First-principles data

Q: What does r2SCAN give for Hf3GeC2 in #194?
A: The heat of formation is -1.0 eV atom⁻¹.

Task: estimate the r²SCAN+rVV10 result for rock-salt lead polonide.
Answer: heat of formation -0.3 eV atom⁻¹

Q: What does r²SCAN+U+rVV10 give for Tl2SrFeCl6 in #14?
A: The heat of formation is -1.7 eV atom⁻¹.

Q: What does r2SCAN give for TaNi6Zn in #187?
A: The heat of formation is -0.2 eV atom⁻¹.

Q: What does r2SCAN give for CaRu6P4 in #187?
A: The heat of formation is -0.7 eV atom⁻¹.

Task: estimate the r2SCAN result for BaBiOsO6 in #149.
Answer: heat of formation -1.6 eV atom⁻¹

Q: What does r2SCAN give for Mg5NiPd4 in #123?
A: The heat of formation is -0.6 eV atom⁻¹.

Task: estimate the r2SCAN result for TiTa4B6 in Cmmm.
Answer: heat of formation -0.9 eV atom⁻¹